Simulation summary

Y2NiMnO6 (space group C2/m) was studied in r²SCAN+U, where its B/G ratio equals 2.84, its vl equals 6.71 km s⁻¹, its shear-wave speed cs equals 3.29 km s⁻¹, its Debye velocity equals 3.69 km s⁻¹, its TD equals 496 K and its minimum lattice thermal conductivity equals 1.5 W m⁻¹ K⁻¹. Within r²SCAN, tetragonal Ba1 In2 Rh1 Zn1 (space group P4/mmm, tetragonal) (remark: metallic, and in good metals electrons carry most of the heat) is found to have a B/G ratio of 2.05, a vl of 3.94 km s⁻¹, a shear-wave speed cs of 2.14 km s⁻¹, a Debye velocity of 2.39 km s⁻¹, a TD of 239 K and a minimum lattice thermal conductivity of 0.52 W m⁻¹ K⁻¹. monoclinic H4 Na2 O4 Zn1 (space group P21/c, monoclinic) was studied in r²SCAN, where its B/G ratio equals 1.92, its vl equals 4.54 km s⁻¹, its shear-wave speed cs equals 2.52 km s⁻¹, its Debye velocity equals 2.80 km s⁻¹, its TD equals 394 K and its minimum lattice thermal conductivity equals 1.2 W m⁻¹ K⁻¹. Within r²SCAN, triclinic Hf2 Mn9 Sc1 (space group P1, triclinic) (remark: metallic, and in good metals electrons carry most of the heat) is found to have a B/G ratio of 1.08, a vl of 4.49 km s⁻¹, a shear-wave speed cs of 2.90 km s⁻¹, a Debye velocity of 3.18 km s⁻¹, a TD of 375 K and a minimum lattice thermal conductivity of 0.90 W m⁻¹ K⁻¹.